Calculated properties

Within r2SCAN, an O atom (bonded to 2 In and 2 Zn; 3.40 Å from the defect) at interstitial H (charge +1; as a hydroxyl; nearest metals Zn at 2.5 Å, In at 2.5 Å, Ga at 2.6 Å, Zn at 2.7 Å and Zn at 3.0 Å) in amorphous 5:1:6 indium-gallium-zinc oxide (remark: such values missed their lab check; a learned potential made the glass; includes a lasting rearrangement of the glass) is found to have a quadrupole coupling C_Q of ¹⁷O of -1.51 MHz and a field-gradient asymmetry η of 0.47.
An O atom (bonded to 3 In; 1.68 Å from the defect) at interstitial H (charge +1; as a hydroxyl; nearest metals Ga at 2.3 Å, In at 2.6 Å, In at 2.8 Å, In at 3.0 Å and In at 3.0 Å) in amorphous In-Ga oxide (In:Ga = 3:1) was studied in HSE06 on r²SCAN geometries (remark: such values missed their lab check; a learned potential made the glass), where its quadrupole coupling C_Q of ¹⁷O equals 2.87 MHz.
Within r2SCAN, an O atom (bonded to 2 In, 1 Ga and 1 Zn; to 1 In, 1 Ga and 1 Zn without the defect; 3.98 Å from the defect) at interstitial H (charge -1; as a hydroxyl; nearest metals In at 2.6 Å, Zn at 2.6 Å, Ga at 2.7 Å, In at 2.7 Å and In at 2.7 Å) in a-InGaZnO4 (remark: such values missed their lab check; a learned potential made the glass; metals trap two of the electrons, and in HSE06 such forms are almost never as stable as charge +1; the sign means little, as η is near 1) is found to have a quadrupole coupling C_Q of ¹⁷O of -2.57 MHz and a field-gradient asymmetry η of 0.99.
Within r2SCAN, an O atom (neighbours Ga at 1.82 Å (which has 4 O), In at 2.10 Å (3 O), In at 2.13 Å (5 O); 2.24 Å from the defect) at an O vacancy holding one H (charge -1; as H on metal; the missing O was bonded to 2 In and 1 Ga; nearest metals Ga at 1.7 Å, In at 2.3 Å, In at 2.4 Å, Ga at 3.1 Å and In at 3.2 Å) in amorphous In-Ga oxide (In:Ga = 1:1) (remark: such values missed their lab check; a learned potential made the glass; metals trap two of the electrons, and in HSE06 such forms are almost never as stable as charge +1) is found to have a quadrupole coupling C_Q of ¹⁷O of 4.67 MHz and a field-gradient asymmetry η of 0.27.
Within HSE06 on r²SCAN geometries, an O atom (bonded to 2 Ga and 1 Zn at 1.86 to 1.93 Å) in amorphous Ga-Zn oxide (Ga:Zn = 1:2) (defect-free, quenched sample 1) (remark: such values missed their lab check; a learned potential made the glass) is found to have a quadrupole coupling C_Q of ¹⁷O of 5.89 MHz.
Within r2SCAN, an O atom (bonded to 2 In and 2 Zn; 2.43 Å from the defect) at an O vacancy (charge +2; the missing O was bonded to 3 In and 2 Zn; nearest metals Zn at 2.2 Å, In at 2.4 Å, In at 2.4 Å, Zn at 2.4 Å and In at 2.6 Å) in amorphous In-Zn oxide (In:Zn = 1:2) (remark: such values missed their lab check; a learned potential made the glass; the sign means little, as η is near 1) is found to have a quadrupole coupling C_Q of ¹⁷O of -1.58 MHz and a field-gradient asymmetry η of 0.92.
Within LAK on r²SCAN geometries, an O atom (bonded to 3 Ga; 3.06 Å from the defect) at an O vacancy holding two H (charge +2; as one H on metal and a hydroxyl; the missing O was bonded to 4 Ga; nearest metals Ga at 1.8 Å, Ga at 2.1 Å, Ga at 2.2 Å, Ga at 2.4 Å and Ga at 3.3 Å) in a-Ga2O3 (remark: such values missed their lab check; a learned potential made the glass) is found to have a quadrupole coupling C_Q of ¹⁷O of 6.24 MHz.
An O atom (bonded to 1 In, 1 Ga and 2 Zn at 1.90 to 2.19 Å) in amorphous 1:3:6 indium-gallium-zinc oxide (defect-free, quenched sample 1) was studied in HSE06 on r²SCAN geometries (remark: such values missed their lab check; a learned potential made the glass), where its quadrupole coupling C_Q of ¹⁷O equals 1.55 MHz.
Within LAK on r²SCAN geometries, an O atom (bonded to 2 Ga and 1 Zn; 2.64 Å from the defect) at an O vacancy holding one H (charge -1; as H on metal; the missing O was bonded to 3 Ga; nearest metals Ga at 1.4 Å, In at 2.1 Å, Zn at 2.4 Å, Ga at 3.3 Å and Ga at 3.4 Å) in amorphous 1:3:2 indium-gallium-zinc oxide (remark: such values missed their lab check; a learned potential made the glass; metals trap two of the electrons, and in HSE06 such forms are almost never as stable as charge +1) is found to have a quadrupole coupling C_Q of ¹⁷O of 4.38 MHz.
Within HSE06 on r²SCAN geometries, an O atom (neighbours Zn at 1.92 Å (which has 4 O), Ga at 1.94 Å (5 O), In at 2.19 Å (5 O), In at 2.35 Å (6 O); 3.21 Å from the defect) at an O vacancy (charge +2; the missing O was bonded to 1 Ga and 2 Zn; nearest metals Zn at 2.4 Å, Ga at 2.5 Å, Zn at 2.7 Å, Zn at 3.0 Å and Zn at 3.4 Å) in amorphous 5:1:3 indium-gallium-zinc oxide (remark: such values missed their lab check; a learned potential made the glass; includes a lasting rearrangement of the glass) is found to have a quadrupole coupling C_Q of ¹⁷O of -2.00 MHz and a field-gradient asymmetry η of 0.29.
An O atom (of a hydroxyl; neighbours Ga at 1.91 Å (which has 4 O), Ga at 1.98 Å (5 O), In at 2.50 Å (6 O); H at 0.983 Å; 0.98 Å from the defect) at interstitial H (charge +1; as a hydroxyl; nearest metals Ga at 2.4 Å, Ga at 2.5 Å, Ga at 2.8 Å, Ga at 2.8 Å and In at 3.2 Å) in amorphous 2:3:1 indium-gallium-zinc oxide was studied in LAK on r²SCAN geometries (remark: such values missed their lab check; a learned potential made the glass; the sign means little, as η is near 1), where its quadrupole coupling C_Q of ¹⁷O equals -5.28 MHz and its field-gradient asymmetry η equals 0.84.
Within HSE06 on r²SCAN geometries, an O atom (bonded to 1 Ga and 3 Zn; 3.14 Å from the defect) at an O vacancy (charge 0; the missing O was bonded to 3 Ga; nearest metals Ga at 1.5 Å, Ga at 1.7 Å, Ga at 2.7 Å, Zn at 3.1 Å and Zn at 3.2 Å) in non-crystalline Ga-Zn oxide of metal composition Ga:Zn = 1:1 (remark: such values missed their lab check; a learned potential made the glass) is found to have a quadrupole coupling C_Q of ¹⁷O of 2.18 MHz.
Within HSE06 on r²SCAN geometries, an O atom (bonded to 2 In and 2 Zn; 3.59 Å from the defect) at an O vacancy (charge 0; the missing O was bonded to 2 In and 2 Zn; nearest metals Zn at 1.7 Å, In at 2.0 Å, In at 2.1 Å, Zn at 2.4 Å and In at 3.2 Å) in amorphous 1:1:2 indium-gallium-zinc oxide (remark: such values missed their lab check; a learned potential made the glass) is found to have a quadrupole coupling C_Q of ¹⁷O of -2.07 MHz.